Formula  Space group  System  Method  Remark  Result
alpha-HgS  -  hole self-trapping  r²SCAN+rVV10  no self-trapped carrier was found  polaron stabilization energy 0.00 eV
cubic ordered Mg$_{0.75}$Hg$_{0.25}$S  P-43m  Li$_{Hg}$  r²SCAN with HSE06 band edges  -  ZPL (e⁻ capture at q = 0) 2.11 eV; d$_{FC}$ (electron capture, initial charge state 0) 0.81 eV; average phonon energy for electron capture in charge state 0 29 meV; lower limit of the Huang-Rhys parameter for electron capture at q = 0 27.9; classical NMP barrier (e⁻ capture, initial charge state 0) 0.52 eV; PL peak position for radiative electron capture by the 0 charge state 1.29 eV